Simulation summary

When the third intermediate in the aqueous cleavage of the Ge-Ge bond of Ge(OH)2-Ge on an edge of a ten-atom cage cut from germanium and capped with H, as on a (100) face (a cluster model of germanium) by HF (3 further explicit waters, etchant at 1 mol/L, associative path; at this point: with the bond broken and a new group on the center) is calculated with ωB97M-V/SMD//B3LYP-D4, the intrinsic atomic orbital partial charge on the central germanium atom is 1.38 e, the net atomic charge of the leaving Ge from IAO population analysis is -0.40 e and the new-bond Ge–F Wiberg index is 0.64.

We ran ωB97M-V/SMD//B3LYP-D4 on the third transition state in the aqueous cleavage of the Ge-Si bond of Ge(SiH3)(OH)2-SiH3 (a cluster model of SiGe) by water (helped by NH3) (3 further explicit waters, etchant at 1 mol/L, associative path; at this point: H transfer) and found that its intrinsic atomic orbital partial charge on the central germanium atom is 1.29 e and its net atomic charge of the leaving Si from IAO population analysis is -0.04 e.

We ran ωB97M-V/SMD//B3LYP-D4 on the second transition state in the aqueous cleavage of the Ge-Ge bond of GeH2(GeH3)-GeH3 (a cluster model of germanium) by water (3 further explicit waters, in pure water, direct path with no adduct; at this point: H transfer) and found that its intrinsic atomic orbital partial charge on the central germanium atom is 0.66 e and its net atomic charge of the leaving Ge from IAO population analysis is -0.19 e.

When the third transition state in the aqueous cleavage of the Ge-Si bond of Ge(SiH3)(OH)2-SiH3 (a cluster model of SiGe) by F⁻ (2 further explicit waters, etchant at 1 mol/L, associative path; at this point: H transfer) is calculated with ωB97M-V/SMD//B3LYP-D4, the intrinsic atomic orbital partial charge on the central germanium atom is 1.34 e and the net atomic charge of the leaving Si from IAO population analysis is -0.04 e.